- LiCa2NpN4 (I4/mmm): r²SCAN + SOC spin splitting of the valence band 0.00 meV, spin-splitting parameter α of the valence band 0.00 eV Å, energy separation of the spin-split conduction bands 0.00 meV, conduction band spin splitting parameter α_c 0.00 eV Å
- ordered Hf0.5Ti0.5Nb3 (Cmmm): r2SCAN meta-GGA partial DOS of Hf 5d states at E_F per eV and Hf atom 1.28, partial DOS of Ti 3d states at E_F per eV and Ti atom 1.74, partial DOS of Nb 4d states at E_F per eV and Nb atom 1.21